Calculated properties

According to r²SCAN, Pd6Zn2B(100) surface (space group Fm-3m) has a surface energy γ of 1.48 J/m².
According to r2SCAN+rVV10, Pd4HgSb12(100) surface (space group Im-3) has a surface energy γ of 0.71 J/m².
At the r²SCAN level, NaRhSi2O6(100) surface (space group C2/c) (remark: may be polar) shows a surface energy γ of 1.37 J/m².
According to r²SCAN, In3RhO6(111) surface (space group Ia-3) has a surface energy γ of 1.18 J/m².
According to r²SCAN, Ti2W2N5(0001) surface (space group P-3m1) has a surface energy γ of 0.07 J/m².
According to r²SCAN, Nd5NSe4(11-1) surface (space group C2/m) has a surface energy γ of 0.74 J/m².
At the r²SCAN level, Ca3ZnC(111) surface (space group Pm-3m) shows a surface energy γ of 0.44 J/m².
According to r2SCAN+rVV10, the (013) surface of MgScInS4 (space group Imma) has a surface energy γ of 0.84 J/m².
According to r2SCAN+rVV10, Ti2SiC MAX phase(10-11) surface has a surface energy γ of 2.52 J/m².
At the r²SCAN level, TlLa7GaAl7O24(21-31) surface (space group R3) shows a surface energy γ of 1.49 J/m².
At the r2SCAN+rVV10 level, MgIn2SiP4(100) surface (space group Pc) (remark: may be polar) shows a surface energy γ of 0.92 J/m².
At the r²SCAN level, Ti2W3N5(106) surface (space group Amm2) shows a surface energy γ of 2.75 J/m².